{"compound": "freestanding (101)-oriented HfO2 thin film 8 cation layers thick, cut from the ferroelectric orthorhombic Pca2_1 phase", "system": "bulk polarization along c, N in place of O on the positive termination and H⁺ bound to the negative one, 1 of each per 36 Å² cell", "method": "r²SCAN on r²SCAN+rVV10 geometries", "remark": "not checked against measurements", "E_surf (mean of both faces, relative to the crystal and free NH3 and H2O at 0 K) [J/m^2]": 2.10, "excess energy over the bulk monoclinic (P21/c) polymorph and free NH3 and H2O molecules at 0 K [meV per cation]": 657.4, "bulk energy difference ΔE, parent phase minus monoclinic (P21/c) phase [meV per cation]": 61.7, "E(modified film + released H2O) − E(bare film + consumed NH3), per pair of charges added to the faces [eV]": -0.001}